formula & system & theory & remark & removal energy at the easiest site found, with any ligands taken from the surface [eV] \\
\hline
Br-adsorbed Ir(100) (θ = 13.6 Br/nm², initially adsorbate-free surface) & removal of one surface atom as IrBr(g), surface area of 1.18 nm² per cell & r2SCAN+rVV10 & not checked against measurements; a rebuilt layer, which a real surface needn't reach; an upper bound & 5.92 \\